First-principles data

compound, system, theory, remark, energy relative to adsorbed O [eV]
subsurface interstitial O under the Cu(111) surface, "the most weakly bound atom of an adsorbed layer of 9.9 O atoms/nm² (5 per cell), with the others left on the surface, most stable site up to 2.15 Å deep", r²SCAN+rVV10 on rescaled rev-vdW-DF2 geometries, "the same calculation in rev-vdW-DF2 missed its lab check on pure metals; the layer reconstructs the surface, and other reconstructions may be lower; a host atom moved far off its site; metastable, as a structure with a displaced host atom lies lower; reference state: metastable, as a structure with a displaced host atom lies over 1 eV lower", -0.84
O at a subsurface interstitial site of Si-terminated NbSi2(10-12), "O coverage 9.8 atoms/nm² (10 per cell), most weakly bound atom at its most stable subsurface site within 2.15 Å of the surface, the rest staying adsorbed", rev-vdW-DF2, "this method missed its lab check on pure metals; the layer reconstructs the surface, and other reconstructions may be lower; metastable, as a structure with another adatom moved lies lower; reference state: metastable, as a structure with one of the layer's atoms under the surface lies lower", 0.27
subsurface oxygen occupying an interstitial position in Pd(111), "O coverage 10.1 atoms/nm² (6 per cell), most weakly bound atom at its most stable subsurface site within 2.15 Å of the surface, the rest staying adsorbed", r²SCAN+rVV10 on rescaled rev-vdW-DF2 geometries, "the same calculation in rev-vdW-DF2 missed its lab check on pure metals; a host atom moved far off its site; metastable, as a structure with a displaced host atom lies lower", -0.15
subsurface interstitial O under the stepped Rh(211) surface, "the most weakly bound atom of an adsorbed layer of 9.9 O atoms/nm² (7 per cell), with the others left on the surface, most stable site 2.15 to 4.3 Å deep", RPBE on rescaled rev-vdW-DF2 geometries, the same calculation in rev-vdW-DF2 missed its lab check on pure metals, 1.96
subsurface oxygen occupying an interstitial position in Ru(10-11), "O coverage 4.5 atoms/nm² (3 per cell), most weakly bound atom at its most stable subsurface site within 2.15 Å of the surface, the rest staying adsorbed", r²SCAN+rVV10 on rescaled rev-vdW-DF2 geometries, the same calculation in rev-vdW-DF2 missed its lab check on pure metals, 2.69
subsurface interstitial O under the N-terminated ε-TaN(10-11) surface, "the most weakly bound atom of an adsorbed layer of 9.5 O atoms/nm² (8 per cell), with the others left on the surface, most stable site up to 2.15 Å deep", RPBE on rescaled rev-vdW-DF2 geometries, "the same calculation in rev-vdW-DF2 missed its lab check on pure metals; the layer reconstructs the surface, and other reconstructions may be lower; a whole plane shifted sideways, so it may depend on the slab's size; reference state: metastable, as a structure with a displaced host atom lies lower", 0.54